diffusion of the Si vacancy along the Σ11 (113)[1-10] symmetric tilt grain boundary in fluorite NiSi2 was studied in r²SCAN (remark: not checked against measurements), where its E_seg relative to the same defect in bulk NiSi2 (negative = bound) equals -0.31 eV.